[r2SCAN] Nb2Pt3 (Immm): Nb-site V_zz = 2.55 ×10²¹ V/m², EFG asymmetry (Nb) = 0.44, Nb quadrupolar coupling magnitude = 19.8 MHz, highest-frequency Nb NQR line = 3.24 MHz
[r2SCAN] Ca1 P1 Ru2 Si1 (I4mm, no. 107): interband part of Im ε(ω) at a photon energy of 0.5 eV = 24, interband part of Im ε(ω) at a photon energy of 0.75 eV = 17, interband part of Im ε(ω) at a photon energy of 1 eV = 16, interband part of Im ε(ω) at a photon energy of 1.25 eV = 15, interband part of Im ε(ω) at a photon energy of 1.5 eV = 12, interband part of Im ε(ω) at a photon energy of 2 eV = 17
[r2SCAN] Rb2NaErF6 (Fm-3m): bulk modulus B = 42 GPa
[r2SCAN] magnesium silver phosphide MgAgP (P63/mmc, no. 194): solar absorptance α_s (opaque) = 56 %, visible light transmittance of a 10 nm film = 22 %, hyperbolic bandwidth = 0.00 eV, mean imaginary part of the interband dielectric function from 800 to 2500 nm = 7.0
[r2SCAN] TlCu6O8Br (Fm-3m): mean Tl Bader volume = 13.8 Å^3, mean Cu Bader volume = 10.3 Å^3, mean Br Bader volume = 31.4 Å^3, mean O Bader volume = 10.9 Å^3
[r²SCAN+rVV10] strontium bismuth selenide SrBiSe3 (C2/m, no. 12): energy separation between the two highest valence bands = 0.30 eV
[r²SCAN+rVV10] La3AgGeSe7 (P63): mean Bader charge on silver atoms = 0.15 e, mean Bader charge on lanthanum atoms = 1.86 e, mean Bader charge on germanium atoms = 1.04 e, mean Bader charge on selenium atoms = -0.97 e
[r2SCAN] ZrVRh6 (P4/mmm): interband part of Im ε(ω) at a photon energy of 0.5 eV = 43, interband part of Im ε(ω) at a photon energy of 0.75 eV = 49, interband part of Im ε(ω) at a photon energy of 1 eV = 59, interband part of Im ε(ω) at a photon energy of 1.25 eV = 55, interband part of Im ε(ω) at a photon energy of 1.5 eV = 60, interband part of Im ε(ω) at a photon energy of 2 eV = 41
[r2SCAN] magnesium plutonium iridium oxide Mg2PuIrO8 (Cmmm, no. 65): hole effective mass along c = 1.6 m_0, m_h* along a = 2.9 m_0, hole mass along the b-axis = 10 m_0
[r2SCAN] ordered Hf1.5Zr0.5N (C2/m, no. 12): bulk modulus B = 179 GPa
[r²SCAN+rVV10] indium iodide InI3 (C2/c, no. 15): In-site V_zz = -12.1 ×10²¹ V/m², EFG asymmetry (In) = 0.88, In quadrupolar coupling magnitude = 225 MHz, highest-frequency In NQR line = 35.1 MHz
[HSE06] F6 H1 K1 Pb1 (P1, no. 1): theoretical bandgap energy = 5.23 eV